Simulation summary

ordered ZnTe0.8Se0.2 in P3m1, trigonal by DFT (r2SCAN) => lattice thermal conductivity along a at 300 K by the Boltzmann equation in r2SCAN 9.93 W/(m K), lattice thermal conductivity along b at 300 K by the Boltzmann equation in r2SCAN 9.93 W/(m K), lattice thermal conductivity along c at 300 K by the Boltzmann equation in r2SCAN 7.29 W/(m K), free path beyond which half of the heat is carried at 300 K by the Boltzmann equation in r2SCAN 136.9 nm, mean lattice thermal conductivity with one isotope of each element at 300 K by the Boltzmann equation in r2SCAN 9.35 W/(m K), share of the heat-carrying phonons' scattering that is by four-phonon collisions at 300 K by the Boltzmann equation in r2SCAN 13.9 %
MgHg2Se3 in Imm2, orthorhombic by DFT (r2SCAN) => lattice thermal conductivity along a at 300 K by the Boltzmann equation in r2SCAN 0.98 W/(m K), lattice thermal conductivity along b at 300 K by the Boltzmann equation in r2SCAN 0.47 W/(m K), lattice thermal conductivity along c at 300 K by the Boltzmann equation in r2SCAN 0.68 W/(m K), free path beyond which half of the heat is carried at 300 K by the Boltzmann equation in r2SCAN 10.4 nm, mean lattice thermal conductivity with one isotope of each element at 300 K by the Boltzmann equation in r2SCAN 0.71 W/(m K), share of the heat-carrying phonons' scattering that is by four-phonon collisions at 300 K by the Boltzmann equation in r2SCAN 36.5 %